Compound	Space group	System	Method	Remark	Result
TiS$_{2}$ (titanium disulphide)	-	nanosheet	RPBE	-	ionization potential (IP) 5.83 eV
orthorhombic MgHf$_{2}$O$_{5}$	Cmcm, #63	-	PBE	doubtful: it includes the strain energy of another functional's geometry	formation enthalpy -3.24 eV atom⁻¹